Calculated properties

formula  space group  case  theory  remark  result
trigonal CdZnSeTe  P3m1  (11-20) slab, thickness t = 8.5 Å  HSEsol  -  calculated minimum vertical band gap 2.383 eV
monoclinic Sn4S3Se3Te2  Pm  -  PBEsol  -  enthalpy of formation -0.3 eV per atom
monoclinic TaNbAsP  Cm  -  LAK  doubtful: it includes the strain energy of another functional's geometry  alloy formation enthalpy from the Cm parent compounds TaNbP2 and TaNbAs2 9.639 meV atom⁻¹
lead sulphite  -  two-dimensional structure  r2SCAN  -  electron effective mass 1.13 m₀
orthorhombic ruthenium diboride  Pmmn  (1 0 0) slab, thickness t = 7.1 Å  PW91  -  electron work function 4.9 eV
A15 Zr3Sn  -  neutral Sn monovacancy (VSn), supercell size: 32 atoms, chemical potential limit: Zr-rich  MACE-MPA-0 (machine-learned potential)  -  E_form 2.3 eV
cubic Ca3AsBr3  Pm-3m  -  r2SCAN  -  volume 30 Å3/atom
tetragonal CsMn2P2  I4/mmm  neutral Mn monovacancy (VMn), supercell size: 25 atoms, reference: pure elements  r2SCAN  doubtful: it includes the strain energy of another functional's geometry  E_form 1.3 eV